DFT results

crystal & space group & method & average volume per atom [Å³/atom] \\
\hline
Rb8AuMo8Sb7O48 & #5 & DFT-r2SCAN & 15.3 \\
Hf7B10N2 & #164 & DFT-r2SCAN & 10.2 \\